Computed values

compound & space group & case & method & remark & result \\
\hline
gaseous RhMeF & - & name: fluoro(methyl)rhodium & ωB97M-V//ωB97X-D3(BJ) & - & change in the cation's energy on relaxing from the neutral's geometry -0.14 eV; change in the anion's energy on relaxing from the neutral's geometry -0.64 eV \\
single Au atom adsorbed on Ru(0001) & - & - & transition-state theory on PBEsol with r2SCAN+rVV10's prefactor & the same calculation in r2SCAN+rVV10 missed its lab check on barriers & rate per path of hopping in the easiest direction (25 °C) 1.1e+10 s⁻¹; rate per path of hopping in the easiest direction (100 °C) 2.8e+10 s⁻¹ \\
Si4O5N2 in non-crystalline form & - & reaction Si-O + NH3 → Si-NH2 + H-O of one molecule with one Si-O bond, at one 1.65 Å bond picked for a low transition state, with the attacked Si bonded to 2 O and 2 N, and the leaving O to 2 Si at an angle of 91° to the bond & rev-vdW-DF2 on r2SCAN+rVV10 geometries & the same calculation in r2SCAN+rVV10 missed its lab check on reaction energies; a learned potential made the glass & reaction energy (from the free gas and the empty glass, negative if favourable) -0.22 eV \\
pristine Co(0001) & - & Si atom (bonded to 2 N and 2 C) of intact adsorbed SiMe2(NMe2)2, coverage 1.19 per nm² & r2SCAN on r2SCAN+rVV10 geometries & the hole is probably overscreened in this small cell & Bader charge of Si (with the core hole, counting its charge) 2.32 e; adsorbate's gain of Bader electrons with the core hole (which overstates the charge transfer) 0.47 \\
a-SiO2 slab with 4.1 surface OH per nm² & - & reaction Mo(cht)(CO)3 → Mo(cht)(CO)2* + CO (Mo(cht)(CO)3 = tricarbonyl(cycloheptatriene)molybdenum) at a full inhibitor layer of acetic acid (bound by AcOH + OH* → C2H3O2* + H2O; 3.4 per nm²), 1.45 nm² cell, gas at 10 Pa & transition-state theory on optB88-vdW//r2SCAN+rVV10 & not checked against measurements; a spectator ligand has slipped on or left its metal; a structure isn't fully relaxed; from a constrained structure, not a true saddle; one patch of a glass that a learned potential made; the separated products may be too high; the slab has a lower form; with estimated vibrations & log10 of the net rate per site in s⁻¹, ignoring competing reactions (150 °C) -17.2; log10 of the net rate per site in s⁻¹, ignoring competing reactions (250 °C) -14.1; log10 of the net rate per site in s⁻¹, ignoring competing reactions (350 °C) -12.0 \\
hydrogen loss from adsorbed CH2OH (CH2OH* → HCHO* + H*) on the Ni/Si-terminated NiSi(010) slab with bulk axes b < a < c & - & - & harmonic transition-state theory on rev-vdW-DF2 & this method missed its lab check on barriers & log10 of the forward rate constant in s⁻¹ (200 °C) 11.1; log10 of the forward rate constant in s⁻¹ (300 °C) 11.4; log10 of the forward rate constant in s⁻¹ (400 °C) 11.7; log10 of the backward rate constant in s⁻¹ (300 °C, per site at unit coverages) 3.2 \\
gas-phase reaction Ta(iBu)Cl4 → TaCl4 + iBu & - & - & a collision-limit estimate on ωB97M-V//PBE0-D3(BJ) & not checked against measurements & log10 of an upper bound on the high-pressure rate constant in s⁻¹ (200 °C) -3.1; log10 of an upper bound on the high-pressure rate constant in s⁻¹ (300 °C) 0.9; log10 of an upper bound on the high-pressure rate constant in s⁻¹ (400 °C) 3.8 \\
amorphous oxide with a metal composition of In:Ga:Zn = 2:2:1 & - & Ga atom (bonded to 5 O; 3.82 Å from the defect) at interstitial H (charge -1; as a hydroxyl; nearest metals Zn at 2.3 Å, Ga at 2.4 Å, Ga at 2.4 Å, In at 2.8 Å and In at 2.9 Å) & HSE06 on r2SCAN geometries & such values missed their lab check; a learned potential made the glass; it may ionize in a larger cell; metals trap two of the electrons, and in HSE06 such forms are almost never as stable as charge +1; the sign means little, as η is near 1 & quadrupole coupling C_Q of ⁷¹Ga -6.8 MHz \\
diffusion of the pair of substitutional S and a vacancy on Ni sites along the Σ5 (310)[001] symmetric tilt grain boundary in CsCl-type NiAl & - & - & RPBE & not checked against measurements; a lower path may exist & migration barrier (along [001]) 1.25 eV; migration barrier (along [1-30]) 3.41 eV; migration barrier in the easiest direction minus the bulk's -1.23 eV; migration barrier in the easiest direction minus the bulk's, plus the segregation energy -3.18 eV \\
layered hexagonal GaN alloyed with Sr and Sn (8.33% and 8.33% of the cation sublattice, respectively), flat layers imposed & - & stress-free, one quasi-random Ga40Sr4Sn4N48 cell & DFT (LDA) & not checked against measurements & lattice constant a 3.394 Å; lattice constant c 4.697 Å \\
single gas-phase pair of neutral Rb and Sn atoms & - & lowest electronic state found, classical scattering by the repulsive part of the potential, Sn striking Rb at rest, by laboratory energy & scalar-relativistic r2SCAN & not checked against measurements & nuclear stopping cross section (at 239 eV) 623 eV Å²; nuclear stopping cross section (at 717 eV) 1140 eV Å²; nuclear stopping cross section (at 2389 eV) 2110 eV Å²; nuclear stopping cross section (at 7167 eV) 3310 eV Å² \\
gas-phase dissociative electron attachment e⁻ + MnCp(OH) → Mn(OH) + Cp⁻ & - & - & r2SCAN-D4//ωB97X-D3(BJ) & not checked against measurements & thermochemical threshold energy at 0 K 1.40 eV \\
non-polar orthorhombic (Pbcn) HfO2 with Si on 3.12% of the cation sites and uncompensated vacancies on 3.12% of the O sites & - & stress-free, one quasi-random Hf31SiO62 cell & r2SCAN+rVV10 & not checked against measurements & energy relative to the polar Pca21 phase 74.4 meV per formula unit \\
the reaction OOH* → O2* + H* on Cu(111) & - & - & RPBE//rev-vdW-DF2 & - & activation barrier from the adsorbed reactant 1.28 eV \\
CH3CH2I adsorbed on Rh(111) & - & - & r2SCAN+rVV10//rev-vdW-DF2 & the same calculation in rev-vdW-DF2 missed its lab check on binding energies; the slab's lower magnetic state isn't used & harmonic free energy of adsorption at 10 Pa (200 °C) -0.35 eV; harmonic free energy of adsorption at 10 Pa (300 °C) -0.11 eV; harmonic free energy of adsorption at 10 Pa (400 °C) 0.13 eV \\
gas-phase reaction [Sc(nPr)3]2 → 2 Sc(nPr)3 & - & - & ωB97M(2)//PBE0-D3(BJ) & not checked against measurements & dissociation enthalpy at 298 K 195.1 kJ/mol \\
a-C:H with a hydrogen content of 36 at.% (simulation cell C96H54) & - & reaction C=C + H2O → C(OH)-CH of one molecule with one C=C bond, at one 1.34 Å bond picked for a low transition state, with the attacked C bonded to 3 C, and the double bond's other C to 1 H and 2 C at angles of 116° and 128° to the bond & r2SCAN+rVV10 & the glass is a bond-switching model & zero-point correction to the energy of the molecule beside the bond before it reacts (relative to the free gas and the empty glass) 0.08 eV; zero-point correction to the transition-state energy (relative to the free gas and the empty glass) -0.06 eV; zero-point correction to the reaction energy (from the free gas and the empty glass) 0.16 eV \\
interstitial H near the interface of SiO2 on Si(001) under 1.5% biaxial tension & - & 0.4 Å into the amorphous SiO2 from interface 1, bonded to 1 Si at charge +1, bonded to 1 H at charge -1, Fermi level at the VBM of Si, against H2 molecules & DFT (r2SCAN) & one site in one model; includes a wider rearrangement of the stack; not checked against measurements & formation energy (charge +1) 0.11 eV \\
InSb & F-43m & B on In's site at the intrinsic stacking fault on (111), charge 0, relative to its site in the bulk & PBEsol on rescaled r2SCAN geometries (VASP) & not checked against measurements; the reference site may not be converged & site energy (0.5 Å from the fault's middle towards the cation face, in hexagonal stacking) 0.031 eV; site energy (3.3 Å from the fault's middle towards the anion face, in hexagonal stacking) 0.059 eV; site energy (4.3 Å from the fault's middle towards the cation face, in cubic stacking) 0.001 eV \\
the first intermediate in the aqueous cleavage of the Ge-O bond of GeH(GeH3)2-OH (a cluster model of germanium) by F⁻ & - & 3 further explicit waters, etchant at 1 mol/L, associative path; at this point: adduct & B3LYP-D4/C-PCM & - & Ge-O distance (bond to the leaving group) 1.943 Å; Ge-F distance (new bond) 2.270 Å; angle between the new bond and the bond to the leaving group 173 degrees \\
H interstitial in an amorphous In-Zn mixed oxide (In:Zn = 1:2 by moles of metal) & - & - & DD-PBE0 & a learned potential made the glass; not checked against measurements; some of its traps are shallow in r2SCAN, and may ionise in a larger cell & standard deviation over samples of the transition level (+1/-1, between each charge's most stable site) 0.10 eV \\
an extra Cu atom in amorphous LaAlO3 & - & mean over cells' lowest sites & PBEsol on r2SCAN geometries & not checked against measurements; a learned potential made the glass & transition level above valence band (+2/+1) 0.86 eV; transition level above valence band (+1/-1) 2.88 eV \\
zinc-blende GaP & - & substitutional vanadium on the Ga site, neutral, 2 unpaired electrons & HSE06 (partly with r2SCAN force constants) + T-matrix and Boltzmann transport & the same calculation in r2SCAN missed its lab check; leaves out scattering by the defect's spin or reorientation; from a small supercell, whose images affect the defect strongly & lattice thermal conductivity at 300 K (1e17 defects/cm³) 114 W/(m K); lattice thermal conductivity at 300 K (1e18 defects/cm³) 113 W/(m K); lattice thermal conductivity at 300 K (1e19 defects/cm³) 106 W/(m K); lattice thermal conductivity at 300 K (1e20 defects/cm³) 70.3 W/(m K); lattice thermal conductivity at 300 K (1e21 defects/cm³) 29.2 W/(m K) \\
Hf0.25Zr0.75O2:Y (12.5 cat%) in the monoclinic P21/c phase with compensating V_O on 3.12% of sites & - & stress-free, one quasi-random Zr21Hf7Y4O62 cell & r2SCAN+rVV10 & not checked against measurements & mean optical permittivity 4.64 \\